First-principles data

Within DFT (r2SCAN), neutral aluminum on the silver site (next to 2 Ag, 6 Al and 4 Co) in monoclinic Al3Ag2Co3 in C2 (32-atom cell, from the pure elements) is found to have a formation energy of -0.52 eV.
Neutral copper on the aluminum site (next to 10 Al and 2 Cu) in cubic Al7Cu in Fm-3m (64-atom cell, Al-rich) was studied in DFT (r2SCAN), where its formation energy equals 0.04 eV.
A neutral vacant tellurium site (site 4 of 5) in rhombohedral Cd7S2Te5 in R3m (42-atom cell, from the pure elements) was studied in AM05 (remark: doubtful: it includes the strain energy of another functional's geometry), where its formation energy equals 2.63 eV.
Neutral mercury on the zinc site in orthorhombic ZnHg3S2Se2 in Cmm2 (32-atom cell, from the pure elements) was studied in DFT (PBEsol), where its formation energy equals 1.06 eV.
Within PBEsol+D3(BJ), a neutral vacant phosphorus site (site 1 of 2) in trigonal B3P2As in P3m1 (24-atom cell, from the pure elements) (remark: doubtful: it includes the strain energy of another functional's geometry) is found to have a formation energy of 5.29 eV.
Within WC, a neutral vacant platinum site in tetragonal PtS (under +1.5% of biaxial strain in the (001) plane, 32-atom cell, Pt-rich) (remark: doubtful: it includes the strain energy of another functional's geometry) is found to have a formation energy of 2.18 eV.
Within PET-OMat-S (machine-learned potential), a neutral vacant gallium site (site 2 of 3) in triclinic Al3Ga3PAs5 in P1 (24-atom cell, from the pure elements) is found to have a formation energy of 3.20 eV.
Neutral hydrogen at an interstitial site in tetragonal NbHf4N4 in I4/m (36-atom cell, from the pure elements) was studied in DFT (PBEsol), where its formation energy equals -0.68 eV.
Neutral aluminum on the chromium site in tetragonal Al4Cr2Zr in I4/mmm (28-atom cell, from the pure elements) was studied in DFT (PBEsol), where its formation energy equals -0.02 eV.
Within hybrid DFT (HSE06), a neutral vacant potassium site in tetragonal CaKAs in P4/nmm (24-atom cell, from the pure elements) (remark: doubtful: it includes the strain energy of another functional's geometry) is found to have a formation energy of 2.18 eV.
A neutral vacant phosphorus site (site 1 of 2) in orthorhombic Ga2PAs in Pmc21 (32-atom cell, from the pure elements) was studied in r2SCAN+D4 (remark: doubtful: it includes the strain energy of another functional's geometry), where its formation energy equals 3.68 eV.
Neutral lithium at an interstitial site in Engel's salt (KMgH9C2O10) (46-atom cell, from the pure elements) was studied in DFT (PBEsol), where its formation energy equals 1.11 eV.
A neutral vacant nickel site in tetragonal NiIr9Ti2 in P4/mmm (48-atom cell, from the pure elements) was studied in MACE-MPA-0 (machine-learned potential), where its formation energy equals 1.40 eV.
A neutral Zn vacancy (site 1 of 3) in Mg2Zn3S4Se in Imm2 (30-atom cell, from the pure elements) was studied in SevenNet-0 (machine-learned potential), where its formation energy equals 3.44 eV.
A neutral vacant gallium site (site 1 of 2) in monoclinic AlGa3In4P8 in Cm (32-atom cell, from the pure elements) was studied in MACE-MPA-0 (machine-learned potential), where its formation energy equals 2.97 eV.
Within DFT (PBEsol), a neutral Ir-on-La antisite (site 3 of 3) in La7Ir3 in P63mc (40-atom cell, La-rich) is found to have a formation energy of 2.69 eV.
Within SG4, a neutral Ta vacancy (next to 8 Mo) in Ta4Mo3Ir in Pmmm (32-atom cell, from the pure elements) (remark: doubtful: it includes the strain energy of another functional's geometry) is found to have a formation energy of 5.46 eV.
Within MACE-MPA-0 (machine-learned potential), a neutral vacant zirconium site in tetragonal ZrMg3 in P4/mmm (48-atom cell, Zr-rich) (remark: doubtful: it relaxed to a cell whose proportions differ from the given one's by over 8%) is found to have a formation energy of 1.62 eV.
Within DFT (PBEsol), a neutral Pd vacancy in PdS in P-3m1 (under +2% of biaxial strain in the (0001) plane, 36-atom cell, Pd-rich) is found to have a formation energy of 0.34 eV.
A neutral zirconium self-interstitial in tetragonal Zn3Zr2 in P4/mbm (30-atom cell, Zr-rich) was studied in DFT (r2SCAN), where its formation energy equals 1.36 eV.
Within DFT (LDA), neutral cadmium on the zinc site (site 3 of 3) in rhombohedral SnZn3CdO6 in R3m (33-atom cell, from the pure elements) (remark: doubtful: it includes the strain energy of another functional's geometry) is found to have a formation energy of 0.33 eV.
Within rMS-RPBEl, neutral sodium on the barium site (site 1 of 2) in trigonal Ru2Ba3NaO9 in P-3m1 (30-atom cell, from the pure elements) (remark: doubtful: it includes the strain energy of another functional's geometry) is found to have a formation energy of 3.58 eV.
Neutral palladium on the magnesium site in tetragonal ZnPd2Mg in P4/mmm (32-atom cell, from the pure elements) was studied in MACE-MPA-0 (machine-learned potential) (remark: doubtful: it relaxed to a cell whose proportions differ from the given one's by over 8%), where its formation energy equals 0.84 eV.
Within PET-OMat-S (machine-learned potential), a neutral Zr vacancy (14-fold site) in Zr5Al2Sn in Fmmm (32-atom cell, from the pure elements) is found to have a formation energy of 2.52 eV.
Neutral silicon on the gallium site in cubic GaPtSi in F-43m (48-atom cell, from the pure elements) was studied in DFT (r2SCAN), where its formation energy equals -0.02 eV.
Neutral beryllium on the arsenic site in rhombohedral BeK4As2 in R-3m (49-atom cell, from the pure elements) was studied in hybrid DFT (HSE06) (remark: doubtful: it includes the strain energy of another functional's geometry), where its formation energy equals 4.77 eV.
A neutral vacant palladium site (4-fold site) in tetragonal Al4AgPd3Y2 in P-4m2 (30-atom cell, from the pure elements) was studied in LAK (remark: doubtful: it includes the strain energy of another functional's geometry), where its formation energy equals 2.29 eV.
Within DFT (r2SCAN), a neutral La interstitial in La2AgBi in P4/mmm (32-atom cell, from the pure elements) is found to have a formation energy of 1.93 eV.
A neutral vacant sulfur site (site 2 of 5) in monoclinic W3Ta2S5Se5 in Cm (30-atom cell, from the pure elements) was studied in PET-OMAD-S (machine-learned potential) (remark: doubtful: it includes the strain energy of another functional's geometry), where its formation energy equals 3.31 eV.
Within optB88-vdW, a neutral vacant gold site in monoclinic Au2MgO4 in C2/c (28-atom cell, from the pure elements) (remark: doubtful: it includes the strain energy of another functional's geometry) is found to have a formation energy of 3.31 eV.
A neutral vacant iridium site in orthorhombic BiIr2Ca5 in Fmmm (32-atom cell, from the pure elements) was studied in DFT (LDA) (remark: doubtful: it includes the strain energy of another functional's geometry), where its formation energy equals 0.92 eV.
A neutral Sb-on-As antisite (site 2 of 3) in In6P2As3Sb in P1 (24-atom cell, from the pure elements) was studied in DFT (r2SCAN), where its formation energy equals 0.52 eV.